With r2SCAN, we obtain for LiAg in Fd-3m a density of 5.786 g/cm³, a mean distance to the nearest neighbour of 2.856 Å, a lattice constant a of 8.078 Å and a mean distance from the Li site to its 12 nearest neighbours of 2.856 Å. When LiAg (CsCl type, Pm-3m) is measured, the density is 5.99 g/cm³.
Calculations on Mg2PtCu in Fm-3m with r2SCAN yield a density of 8.325 g/cm³, a mean distance to the nearest neighbour of 2.710 Å, a lattice constant a of 6.259 Å and a mean distance from the Cu site to its 12 nearest neighbours of 2.850 Å.
With r2SCAN, we obtain for ordered Pt5Si0.5Ge0.5 in P-1 (remark: doubtful: the cells may differ in a second way, such as a distortion that only some of them made, so their differences needn't come from the stated change) a density of 18.41 g/cm³, a mean distance to the nearest neighbour of 2.447 Å, a mean distance from Ge to its 12 nearest neighbours of 2.857 Å and a mean distance from Si to its 12 nearest neighbours of 2.797 Å.
With r2SCAN, we obtain for Mg3GeTe4 in I-42m a density of 3.905 g/cm³, a mean distance to the nearest neighbour of 2.813 Å, a lattice constant a of 6.533 Å, a lattice constant c of 13.07 Å and a mean distance from the Te site to its 4 nearest neighbours of 2.830 Å.
Calculations on RuPt3 in Cmmm with r2SCAN yield a density of 19.20 g/cm³, a mean distance to the nearest neighbour of 2.750 Å, a lattice constant a of 5.508 Å, a lattice constant b of 7.836 Å, a lattice constant c of 2.750 Å and a mean distance from the Pt site to its 12 nearest neighbours of 2.758 Å.
With r2SCAN+rVV10, we obtain for Sn3PbCl4I4 in P1 a density of 4.806 g/cm³, a mean distance to the nearest neighbour of 2.811 Å, a lattice constant a of 6.309 Å, a lattice constant b of 8.813 Å, a lattice constant c of 9.299 Å and a mean distance from Pb to its 7 nearest neighbours of 3.194 Å.
Calculations on CaNi4S6O2 in R-3m with PBEsol yield a density of 3.500 g/cm³, a mean distance to the nearest neighbour of 2.177 Å, a lattice constant a of 6.349 Å, a lattice constant c of 20.35 Å, a mean distance from O to its 3 nearest neighbours of 1.979 Å and a mean distance from S to its 3 nearest neighbours of 2.228 Å.
Calculations on LiKSSe4 in I-4 with r2SCAN yield a density of 3.050 g/cm³, a mean distance to the nearest neighbour of 2.403 Å, a lattice constant a of 7.477 Å, a lattice constant c of 7.674 Å and a mean distance from the Se site to its first shell of neighbours of 2.216 Å.
Calculations on Au2CuAl in P4/mmm with r2SCAN yield a density of 13.25 g/cm³, a mean distance to the nearest neighbour of 2.704 Å, a lattice constant a of 4.323 Å, a lattice constant c of 3.250 Å and a mean distance from the Au site to its 12 nearest neighbours of 2.822 Å.
Calculations on BaSe (barium monoselenide) in P63/mmc with r2SCAN yield a density of 4.949 g/cm³, a mean distance to the nearest neighbour of 3.315 Å, a lattice constant a of 4.559 Å, a lattice constant c of 8.064 Å and a mean distance from the Se site to its 6 nearest neighbours of 3.315 Å. Measurements on BaSe (B1, Fm-3m) find a density of 5.02 g/cm³.
Calculations on Ba4Sn3GeO12 in P1 with r2SCAN yield a density of 5.339 g/cm³, a mean distance to the nearest neighbour of 2.049 Å, a lattice constant a of 4.213 Å, a lattice constant b of 6.197 Å, a lattice constant c of 13.94 Å and a mean distance from Ge to its 4 nearest neighbours of 1.785 Å.
With r2SCAN, we obtain for La2AuCu in Fm-3m a density of 8.683 g/cm³, a mean distance to the nearest neighbour of 3.221 Å, a lattice constant a of 7.440 Å and a mean distance from the Au site to its 8 nearest neighbours of 3.221 Å.
Calculations on MgP in I4/mmm with r2SCAN yield a density of 1.908 g/cm³, a mean distance to the nearest neighbour of 2.394 Å, a lattice constant a of 4.560 Å, a lattice constant c of 9.257 Å and a mean distance from the Mg site to its 7 nearest neighbours of 2.857 Å.
With r2SCAN, we obtain for AgCu5 in P4/mmm a density of 9.455 g/cm³, a mean distance to the nearest neighbour of 2.526 Å, a lattice constant a of 2.656 Å, a lattice constant c of 10.60 Å and a mean distance from the Cu site to its 12 nearest neighbours of 2.584 Å.
Calculations on GaAlPBi in P-4m2 with r2SCAN yield a density of 5.456 g/cm³, a mean distance to the nearest neighbour of 2.499 Å, a lattice constant a of 4.154 Å, a lattice constant c of 11.87 Å and a mean distance from the Bi site to its 4 nearest neighbours of 2.674 Å.
Calculations on Sr2SbCl in R-3m with HSE06 yield a density of 3.918 g/cm³, a mean distance to the nearest neighbour of 3.255 Å, a lattice constant a of 4.763 Å, a lattice constant c of 21.52 Å and a mean distance from the Sb site to its 6 nearest neighbours of 3.227 Å.
Calculations on B4P3Sb in Amm2 with r2SCAN yield a density of 4.061 g/cm³, a mean distance to the nearest neighbour of 1.993 Å, a lattice constant a of 3.332 Å, a lattice constant b of 6.684 Å, a lattice constant c of 9.471 Å and a mean distance from the B site to its 4 nearest neighbours of 2.048 Å.
With r2SCAN, we obtain for MnV4W in F-43m a density of 8.812 g/cm³, a mean distance to the nearest neighbour of 2.585 Å, a lattice constant a of 6.935 Å and a mean distance from the Mn site to its 16 nearest neighbours of 2.908 Å.
With PBEsol, we obtain for RbNa2NbO4 in I-42m a density of 3.588 g/cm³, a mean distance to the nearest neighbour of 2.099 Å, a lattice constant a of 5.908 Å, a lattice constant c of 7.647 Å and a mean distance from the Na site to its 4 nearest neighbours of 2.325 Å.
Calculations on ordered RbLiCdSe0.5S1.5 in C2 with r2SCAN yield a density of 3.868 g/cm³, a mean distance to the nearest neighbour of 2.761 Å, a lattice constant a of 5.987 Å, a lattice constant b of 14.01 Å, a lattice constant c of 5.988 Å and a β of the conventional cell of 90.23 °.
With r2SCAN, we obtain for Be2CuInS4 in I-42m a density of 3.826 g/cm³, a mean distance to the nearest neighbour of 2.206 Å, a lattice constant a of 5.143 Å, a lattice constant c of 10.65 Å and a mean distance from the In site to its 4 nearest neighbours of 2.451 Å.
With r2SCAN, we obtain for ScZn2NiB in P4/mmm a density of 6.100 g/cm³, a mean distance to the nearest neighbour of 2.189 Å, a lattice constant a of 4.086 Å, a lattice constant c of 3.998 Å and a mean distance from the Zn site to its 2 nearest neighbours of 2.043 Å.
Calculations on Mg3Au2Cu in Cmmm with r2SCAN yield a density of 8.748 g/cm³, a mean distance to the nearest neighbour of 2.764 Å, a lattice constant a of 4.523 Å, a lattice constant b of 13.56 Å, a lattice constant c of 3.283 Å and a mean distance from the Au site to its 14 nearest neighbours of 2.987 Å.
Calculations on ZnCdPb2P3As in P1 with r2SCAN yield a density of 6.042 g/cm³, a mean distance to the nearest neighbour of 2.480 Å, a lattice constant a of 5.905 Å, a lattice constant b of 5.929 Å, a lattice constant c of 7.276 Å and a mean distance from the Pb site to its 4 nearest neighbours of 2.650 Å.